Computed values

ScZn2Ga2 (I4/mmm), (100) surface, 3.9 Å film by r²SCAN+rVV10 -> γ_surf 1.40 J/m2
Nb2HfB4(010) surface (Immm), 8.3 Å film by r²SCAN+SOC -> γ_surf 4.07 J/m2
Pd5Pt(100) surface (C2/m), 6.7 Å film by LDA (remark: doubtful: it includes the strain energy of another functional's geometry) -> γ_surf 2.12 J/m2
Cu2AgCa2(010) surface (C2/c), 8.4 Å film by r2SCAN -> γ_surf 0.84 J/m2
ordered Mg0.2Hg0.8Se(100) surface (I-4m2), 4.3 Å film by PET-MAD-S 1.6+D3(BJ) (machine-learned potential) -> γ_surf 0.33 J/m2
NbAlO4(010) surface (C2/c), 15.1 Å film by r²SCAN+rVV10 -> γ_surf 1.97 J/m2
ZnAgHf(100) surface (P4/nmm), 7.8 Å film by LDA (remark: doubtful: it includes the strain energy of another functional's geometry) -> γ_surf 1.87 J/m2
BaPd2Au (R-3m), (10-10) surface, 5.3 Å film by r²SCAN+SOC -> γ_surf 1.02 J/m2